Mo(110), with half a layer of O in threefold hollows (2×1), N atom (in H6NSi3; bonded to 3 Si) of reacted trisilylamine (split into H6NSi3 (on Mo and O) and 3 × H (on Mo)), coverage 0.89 per nm² by PBEsol ΔSCF on r2SCAN+rVV10 geometries (remark: not checked against measurements; other products may be lower) → nitrogen 1s core-electron binding energy shift (ΔCEBE) from N bonded to 3 Si in gaseous SiH3(NSi2H6), after addition of the work function of the surface without adsorbate -1.08 eV
gaseous LuBr, name: lutetium monobromide by ωB97X-D3(BJ) → zero-point energy EZP 0.015 eV, harmonic frequency ωe 246 cm⁻¹